Simulation summary

Within LAK on r²SCAN geometries, an O atom (bonded to 2 In and 1 Zn; 2.55 Å from the defect) at an O vacancy (charge +2; the missing O was bonded to 1 In, 1 Ga and 1 Zn; nearest metals In at 2.2 Å, Ga at 2.5 Å, Zn at 2.7 Å, Zn at 3.0 Å and Ga at 3.8 Å) in amorphous phase of In-Ga-Zn-O with 1:3:2 cation stoichiometry (remark: such values missed their lab check; a learned potential made the glass; includes a lasting rearrangement of the glass) is found to have a quadrupole coupling C_Q of ¹⁷O of 5.67 MHz. An O atom (bonded to 1 In, 1 Ga and 1 Zn at 1.82 to 2.10 Å) in amorphous InGaZnO$_4$ quenched at 3 K/ps (sample 5, generated by quenching, no defect introduced) was studied in r2SCAN (remark: such values missed their lab check; a learned potential made the glass), where its quadrupole coupling C_Q of ¹⁷O equals 3.58 MHz and its field-gradient asymmetry η equals 0.62. Within r²SCAN with semicore states, an O atom (bonded to 3 Ga and 1 Zn at 1.87 to 2.27 Å) in amorphous Ga-Zn oxide (Ga:Zn = 1:1) (defect-free, quenched sample 1) (remark: such values missed their lab check; a learned potential made the glass) is found to have a quadrupole coupling C_Q of ¹⁷O of -1.58 MHz. Within LAK on r²SCAN geometries, an O atom (bonded to 2 In and 2 Zn; 3.86 Å from the defect) at interstitial H (charge -1; as H on metal; nearest metals Zn at 1.7 Å, Ga at 1.7 Å, Zn at 2.8 Å, Zn at 2.9 Å and Ga at 3.1 Å) in amorphous In-Ga-Zn oxide (In:Ga:Zn = 5:1:3) (remark: such values missed their lab check; a learned potential made the glass; usually not the lowest form at this charge; includes a lasting rearrangement of the glass) is found to have a quadrupole coupling C_Q of ¹⁷O of 2.45 MHz. An O atom (bonded to 2 In and 2 Zn; 3.57 Å from the defect) at an O vacancy holding one H (charge -1; as H on metal; the missing O was bonded to 1 In, 1 Ga and 2 Zn; nearest metals In at 1.4 Å, In at 2.1 Å, In at 2.1 Å, Zn at 3.0 Å and Ga at 3.4 Å) in amorphous phase of In-Ga-Zn-O with 4:2:3 cation stoichiometry was studied in r2SCAN (remark: such values missed their lab check; a learned potential made the glass; metals trap two of the electrons, and in HSE06 such forms are almost never as stable as charge +1), where its quadrupole coupling C_Q of ¹⁷O equals -3.19 MHz and its field-gradient asymmetry η equals 0.66. Within r2SCAN, an O atom (bonded to 3 In and 1 Zn; 3.78 Å from the defect) at an O vacancy holding one H (charge +1; as H on metal; the missing O was bonded to 1 In and 3 Zn; nearest metals Zn at 1.9 Å, In at 1.9 Å, Zn at 2.1 Å, Zn at 2.6 Å and Zn at 3.3 Å) in amorphous In-Zn oxide (In:Zn = 1:1) (remark: such values missed their lab check; a learned potential made the glass) is found to have a quadrupole coupling C_Q of ¹⁷O of 2.75 MHz and a field-gradient asymmetry η of 0.73. An O atom (bonded to 4 In; 3.98 Å from the defect) at an O vacancy (charge +2; the missing O was bonded to 1 In and 2 Zn; nearest metals In at 2.4 Å, Zn at 2.4 Å, Zn at 2.7 Å, In at 3.6 Å and In at 3.7 Å) in a-In-Zn-O (cation ratio In:Zn = 5:1) was studied in LAK on r²SCAN geometries (remark: such values missed their lab check; a learned potential made the glass), where its quadrupole coupling C_Q of ¹⁷O equals -2.02 MHz. Within LAK on r²SCAN geometries, an O atom (bonded to 3 In; 2.15 Å from the defect) at an O vacancy (charge +2; the missing O was bonded to 1 In and 2 Zn; nearest metals Zn at 2.2 Å, In at 2.6 Å, Zn at 2.9 Å, Zn at 3.2 Å and In at 3.2 Å) in amorphous phase of In-Ga-Zn-O with 3:1:2 cation stoichiometry (remark: such values missed their lab check; a learned potential made the glass) is found to have a quadrupole coupling C_Q of ¹⁷O of 4.17 MHz. An O atom (bonded to 3 Ga; 2.86 Å from the defect) (the lower in coupling of 2 such) at interstitial H (charge +1; as a hydroxyl; nearest metals Ga at 2.4 Å, Ga at 2.6 Å, Ga at 2.6 Å, Ga at 2.8 Å and Ga at 3.4 Å) in a-Ga-Zn-O (cation ratio Ga:Zn = 5:1) was studied in HSE06 on r²SCAN geometries (remark: such values missed their lab check; a learned potential made the glass; includes a lasting rearrangement of the glass), where its quadrupole coupling C_Q of ¹⁷O equals 4.65 MHz. Within LAK on r²SCAN geometries, an O atom (bonded to 4 In at 2.03 to 2.21 Å) in amorphous In$_2$O$_3$ (a-In$_2$O$_3$) (sample 1, generated by quenching, no defect introduced) (remark: such values missed their lab check; a learned potential made the glass) is found to have a quadrupole coupling C_Q of ¹⁷O of -2.41 MHz. Within LAK on r²SCAN geometries, an O atom (bonded to 3 In and 1 Ga; 2.68 Å from the defect) at interstitial H (charge +1; as a hydroxyl; nearest metals In at 2.4 Å, Ga at 2.7 Å, In at 2.7 Å, In at 2.8 Å and In at 2.9 Å) in a-In-Ga-O (cation ratio In:Ga = 3:1) (remark: such values missed their lab check; a learned potential made the glass) is found to have a quadrupole coupling C_Q of ¹⁷O of -2.23 MHz. An O atom (bonded to 1 Ga and 3 Zn; 3.66 Å from the defect) at interstitial H (charge +1; as a hydroxyl; nearest metals Zn at 2.5 Å, Zn at 2.5 Å, Zn at 2.5 Å, Zn at 2.9 Å and Ga at 2.9 Å) in a-Ga-Zn-O (cation ratio Ga:Zn = 1:2) was studied in r2SCAN (remark: such values missed their lab check; a learned potential made the glass), where its quadrupole coupling C_Q of ¹⁷O equals 1.84 MHz and its field-gradient asymmetry η equals 0.68. Within LAK on r²SCAN geometries, an O atom (bonded to 3 Ga; 2.81 Å from the defect) at interstitial H (charge -1; as H on metal; nearest metals Ga at 1.6 Å, Ga at 2.0 Å, Ga at 2.8 Å, In at 3.2 Å and In at 3.2 Å) in a-In-Ga-O (cation ratio In:Ga = 1:1) (remark: such values missed their lab check; a learned potential made the glass; usually not the lowest form at this charge) is found to have a quadrupole coupling C_Q of ¹⁷O of 5.37 MHz. Within r2SCAN, an O atom (bonded to 3 Ga; 2.62 Å from the defect) at an O vacancy (charge 0; the missing O was bonded to 4 Ga; nearest metals Ga at 1.3 Å, Ga at 1.6 Å, Ga at 2.3 Å, Ga at 2.3 Å and Ga at 3.4 Å) in amorphous In-Ga oxide (In:Ga = 1:5) (remark: such values missed their lab check; a learned potential made the glass) is found to have a quadrupole coupling C_Q of ¹⁷O of 5.60 MHz and a field-gradient asymmetry η of 0.12. An O atom (bonded to 1 In, 1 Ga and 2 Zn; 3.53 Å from the defect) at interstitial H (charge -1; as a hydroxyl; nearest metals Zn at 2.5 Å, Zn at 2.6 Å, In at 2.6 Å, In at 2.8 Å and Ga at 2.8 Å) in amorphous In-Ga-Zn oxide (In:Ga:Zn = 2:1:1) was studied in r2SCAN (remark: such values missed their lab check; a learned potential made the glass; metals trap two of the electrons, and in HSE06 such forms are almost never as stable as charge +1; includes a lasting rearrangement of the glass), where its quadrupole coupling C_Q of ¹⁷O equals 4.33 MHz and its field-gradient asymmetry η equals 0.77. Within LAK on r²SCAN geometries, an O atom (bonded to 2 In and 2 Zn; 2.53 Å from the defect) at an O vacancy holding one H (charge -1; as H on metal; the missing O was bonded to 3 In and 1 Zn; nearest metals In at 1.7 Å, Zn at 2.0 Å, Zn at 2.2 Å, Zn at 2.7 Å and Zn at 3.0 Å) in a-In-Zn-O (cation ratio In:Zn = 1:3) (remark: such values missed their lab check; a learned potential made the glass; it may ionize in a larger cell; metals trap two of the electrons, and in HSE06 such forms are almost never as stable as charge +1) is found to have a quadrupole coupling C_Q of ¹⁷O of -2.69 MHz. An O atom (bonded to 2 In and 1 Ga; 3.93 Å from the defect) at interstitial H (charge -1; as a hydroxyl; nearest metals In at 2.5 Å, Zn at 2.7 Å, In at 2.8 Å, In at 2.8 Å and In at 3.1 Å) in amorphous In-Ga-Zn oxide (In:Ga:Zn = 2:1:3) was studied in LAK on r²SCAN geometries (remark: such values missed their lab check; a learned potential made the glass; it may ionize in a larger cell; metals trap two of the electrons, and in HSE06 such forms are almost never as stable as charge +1; includes a lasting rearrangement of the glass), where its quadrupole coupling C_Q of ¹⁷O equals 5.10 MHz. An O atom (bonded to 2 In and 2 Zn at 1.94 to 2.63 Å) in amorphous phase of In-Ga-Zn-O with 1:1:4 cation stoichiometry (sample 2, generated by quenching, no defect introduced) was studied in LAK on r²SCAN geometries (remark: such values missed their lab check; a learned potential made the glass), where its quadrupole coupling C_Q of ¹⁷O equals 3.57 MHz. An O atom (bonded to 3 Ga at 1.81 to 1.90 Å) in amorphous phase of In-Ga-Zn-O with 1:4:1 cation stoichiometry (sample 2, generated by quenching, no defect introduced) was studied in HSE06 on r²SCAN geometries (remark: such values missed their lab check; a learned potential made the glass), where its quadrupole coupling C_Q of ¹⁷O equals 5.69 MHz. Within HSE06 on r²SCAN geometries, an O atom (bonded to 2 Ga and 1 Zn; 2.83 Å from the defect) at interstitial H (charge +1; as a hydroxyl; nearest metals Ga at 2.4 Å, In at 2.5 Å, Zn at 2.8 Å, Ga at 2.9 Å and In at 3.4 Å) in amorphous phase of In-Ga-Zn-O with 2:2:1 cation stoichiometry (remark: such values missed their lab check; a learned potential made the glass) is found to have a quadrupole coupling C_Q of ¹⁷O of 3.92 MHz. An O atom (bonded to 2 Ga and 1 Zn; 3.79 Å from the defect) at an O vacancy (charge 0; the missing O was bonded to 1 In, 1 Ga and 1 Zn; nearest metals Ga at 1.7 Å, In at 1.8 Å, Zn at 2.5 Å, Zn at 3.3 Å and Zn at 3.5 Å) in amorphous phase of In-Ga-Zn-O with 1:3:6 cation stoichiometry was studied in r2SCAN (remark: such values missed their lab check; a learned potential made the glass), where its quadrupole coupling C_Q of ¹⁷O equals 5.23 MHz and its field-gradient asymmetry η equals 0.53. Within LAK on r²SCAN geometries, an O atom (neighbours In at 2.10 Å (which has 5 O), In at 2.12 Å (5 O), In at 2.12 Å (5 O), In at 2.52 Å (6 O); 2.74 Å from the defect) at an O vacancy (charge +2; the missing O was bonded to 3 In and 1 Zn; nearest metals In at 2.3 Å, In at 2.4 Å, In at 2.4 Å, Zn at 2.7 Å and Ga at 3.6 Å) in amorphous In-Ga-Zn oxide (In:Ga:Zn = 4:1:1) (remark: such values missed their lab check; a learned potential made the glass; includes a lasting rearrangement of the glass) is found to have a quadrupole coupling C_Q of ¹⁷O of 2.77 MHz and a field-gradient asymmetry η of 0.81. An O atom (bonded to 2 Ga; 1.63 Å from the defect) at interstitial H (charge +1; as a hydroxyl; nearest metals Ga at 2.4 Å, Ga at 2.4 Å, Ga at 2.7 Å, Ga at 2.7 Å and Ga at 2.7 Å) in amorphous Ga$_2$O$_3$ (a-Ga$_2$O$_3$) was studied in r2SCAN (remark: such values missed their lab check; a learned potential made the glass), where its quadrupole coupling C_Q of ¹⁷O equals -5.33 MHz and its field-gradient asymmetry η equals 0.61. An O atom (bonded to 1 In, 1 Ga and 2 Zn; 2.63 Å from the defect) at interstitial H (charge -1; as H on metal; nearest metals Zn at 1.6 Å, In at 2.2 Å, Ga at 2.2 Å, Ga at 3.3 Å and Zn at 3.6 Å) in amorphous phase of In-Ga-Zn-O with 1:2:1 cation stoichiometry was studied in HSE06 on r²SCAN geometries (remark: such values missed their lab check; a learned potential made the glass; usually not the lowest form at this charge; includes a lasting rearrangement of the glass), where its quadrupole coupling C_Q of ¹⁷O equals -2.89 MHz.